the reaction [Fe(C3H2O4)(H2O)4] + C3H2O4²⁻ ⇌ [Fe(C3H2O4)2(H2O)2]²⁻ + 2 H2O in aqueous solution (ligand, in any protonation state: malonate) was studied in PBE0-D3(BJ)/SMD//B3LYP-D4 with no outer waters (remark: the same calculation in ωB97M-V/SMD missed its lab check; the method's mean absolute error on like measurements is 10.0 log units), where its log10 of the binding constant at 25 °C equals 10.1. Within ωB97M-V/SMD//B3LYP-D4 with 12 explicit outer waters, C6H5N3 binding to [Co(C6H5N3)(H2O)5]²⁺ in water (giving [Co(C6H5N3)2(H2O)4]²⁺ + H2O) (ligand, in any protonation state: benzotriazole) (remark: this method missed its lab check; the method's mean absolute error on like measurements is 2.5 log units) is found to have a log10 of the binding constant at 25 °C of 4.0 and a standard Gibbs energy of reaction at 25 °C of -22.9 kJ/mol. the complexation reaction [Rh(H2O)6]³⁺ + C2H7NO = [Rh(C2H7NO)(H2O)4]³⁺ + 2 H2O in water (ligand, in any protonation state: ethanolamine) was studied in r2SCAN-D4/SMD//B3LYP-D4 with no outer waters (remark: the same calculation in ωB97M-V/SMD missed its lab check; the method's mean absolute error on like measurements is 10.1 log units; a structure keeps a stray imaginary mode), where its log10 of the binding constant at 25 °C equals 18.8. the aqueous-phase ligand substitution [Ru(C5H7O2)(H2O)4]²⁺ + C5H7O2⁻ → [Ru(C5H7O2)2(H2O)2]⁺ + 2 H2O (ligand, in any protonation state: acetylacetonate) was studied in ωB97M-V/C-PCM//B3LYP-D4 with no outer waters (remark: the same calculation in ωB97M-V/SMD missed its lab check), where its log10 of the binding constant at 25 °C equals 30.6. the aqueous-phase ligand substitution [La(C2H3O2)(H2O)8]²⁺ + C2H3O2⁻ → [La(C2H3O2)2(H2O)5]⁺ + 3 H2O (ligand, in any protonation state: acetate) was studied in r2SCAN-D4/SMD//B3LYP-D4 with 12 explicit outer waters (remark: the same calculation in ωB97M-V/SMD missed its lab check; the method's mean absolute error on like measurements is 2.9 log units), where its log10 of the binding constant at 25 °C equals 2.8.